First-principles data

Calculations on amorphous B20.8Si20.8O29.2N29.2 with r2SCAN+rVV10 (remark: a learned potential made the glass) yield an average cation CN of 3.49, an average nearest-neighbor bond length of 1.576 Å and a formation energy per atom (E_form) of -1.78 eV atom⁻¹.

With r2SCAN+rVV10, we obtain for amorphous Nb27.1Ti1.7O71.2 (remark: a learned potential made the glass) an average cation CN of 5.49, an average nearest-neighbor bond length of 1.947 Å and a formation energy per atom (E_form) of -2.86 eV atom⁻¹.